Simulation summary

## a Ga dangling bond (backed by three N) near the interface of SiO2 on the polar faces of Al0.25Ga0.75N, 0.6 Å into the Al0.25Ga0.75N from interface 1, the metal face, (0001), of Al0.25Ga0.75N against SiO2, total charge 0, reaction: among the atoms of Ga-H + H2O, a step that breaks Ga-H and O-H and forms Ga-O and H-H
r2SCAN+rVV10 results
remark: one path at one site in one model; not checked against measurements
energy of the initial state relative to the neutral passivated site alone and H2O in the gas: -2.50 eV
energy of the final state relative to the neutral passivated site alone and H2O in the gas: -1.54 eV

## interface between SiO2 and Si(001), Si dangling bond (backed by three Si, a centre of the Pb family) near the interface, 0.9 Å into the Si from interface 1, total charge 0, reaction: Si-H + H2O → Si-OH + H2
RPBE results
remark: one path at one site in one model; the reactants have a lower arrangement; not checked against measurements
energy of the initial state relative to the neutral passivated site alone and H2O in the gas: 0.85 eV

## SiO2 on strained Si0.75Ge0.25(001), lattice-matched in-plane to Si, Si dangling bond (backed by two Si and one Ge, a model of the Pb1 centre) near the interface, 1.0 Å into the Si0.75Ge0.25 from interface 1, total charge 0, reaction: Si-Cl + H2O → Si-OH + HCl
r2SCAN+rVV10 results
remark: one path at one site in one model; an end point may not be fully relaxed; not checked against measurements
energy of the initial state relative to the neutral passivated site alone and H2O in the gas: -0.53 eV
energy of the transition state relative to the neutral passivated site alone and H2O in the gas: 0.61 eV
energy of the final state relative to the neutral passivated site alone and H2O in the gas: -0.04 eV